Simulation summary

When SiF4/Ru(0001) is calculated with rev-vdW-DF2, the ΔE_ZPE,ads is 0.01 eV, the q_ads (Bader) is -0.08 e, the adsorption-induced work function change at a coverage of one adsorbate per 1.02 nm² is -0.09 eV and the highest harmonic wavenumber of the adsorbate is 981 cm⁻¹.